Calculated properties

When the (211) surface of TaW3 (space group Fm-3m) is calculated with r2SCAN+rVV10, the surface energy σ is 4.05 J/m².
When BaCd3S4 (space group P2/c) is calculated with r2SCAN meta-GGA, the D_calc is 4.45 g/cm3, the energy relative to competing phases is 87 meV atom⁻¹ and the cohesive energy per atom is 3.27 eV per atom.
We ran r2SCAN meta-GGA on Lu15IrO24 (space group R-3, no. 148) and found that its formation energy per atom is -3.62 eV per atom.
When PbGaF7 (space group P21/c) is calculated with HSE06 hybrid DFT, the calculated bandgap energy is 3.55 eV.
We ran r2SCAN meta-GGA on TlIn3Ga4N8 (space group P-4, no. 81) and found that its modulus of rigidity (G) is 76 GPa and its Young's modulus is 197 GPa.
We ran r2SCAN meta-GGA on Ca7Sc2O10 (space group P-1, no. 2) and found that its cell volume per atom is 13.6 Å3/atom.
When Ag7Hg4AlSn3TcTe8Se8 (space group P1, no. 1) is calculated with r2SCAN+rVV10, the formation energy per atom is -0.18 eV per atom.
When LaYAl2O6 (space group Pmc21, no. 26) is calculated with r2SCAN meta-GGA, the B_0 is 198 GPa.
When ZnIr2S4 (space group C2/m, no. 12) is calculated with HSE06 hybrid DFT, the calculated bandgap energy is 1.24 eV.
We ran r2SCAN meta-GGA on Pb8Zr7TcO24 (space group R3, no. 146) (remark: the magnetic order is undecided) and found that its largest local moment is 1.69 μB and its saturation magnetization is 0.06 T.
We ran r2SCAN meta-GGA on Zn2Ti3O8 (space group P63mc) and found that its calculated minimum direct band gap is 2.79 eV.
When Fe4BeAs2 (space group I4/mcm, no. 140) is calculated with r2SCAN meta-GGA, the B_0 is 118 GPa.